First-principles data

We ran MS2 on CuAgCl₂ (P-4m2) and found that its formation energy is -0.31 eV/atom.
When In₂Ga₅AlN₈ (P3m1) ((0001) biaxial strain, ε = -1.6%) is calculated with GFN1-xTB (tight binding), the E_strain is 4.190 meV atom⁻¹ and the average in-plane stress (σxx + σyy)/2 (tensile > 0) is -3.104 GPa.